Simulation summary

Formula & Symmetry & Functional & Result \\
\hline
monoclinic Co2FeRuS5 & P21, #4 & r2SCAN+rVV10 & largest atomic moment 3.30 μB; magnetisation 0.00 T; size of the spin polarisation at Fermi level 0.00 % \\
(201) monoclinic ZrNb3Mn4Si4 surface & Pm, #6 & r²SCAN & surface energy 2.48 J/m² \\